Computed values

Crystal	Space group	Case	Method	Remark	Result
monoclinic S₂Se₄Sn₂Zr	Cm, No. 8	-	HSE06+D3	-	mean interlayer d-spacing 6.303 Å
trigonal Ni₄Si₂Zr₃	P31m, No. 157	-	AM05	-	N(E) within ~0.4 eV of EF 0.805 states/eV per atom
trigonal Hf₃NiSb₂Zr₃	P31m, No. 157	neutral Sb monovacancy (V_Sb), 27-atom simulation cell, with respect to the elemental phases	MACE-MPA-0 (machine-learned potential)	-	E_form 3.64 eV
Zr4InN	P2/m	neutral Zr interstitial, 24-atom cell	vdW-DF2	doubtful: the average over energy may be far from the value at the Fermi level itself, and can even change the other way	N(E) within ~0.4 eV of EF 0.786 states/eV per atom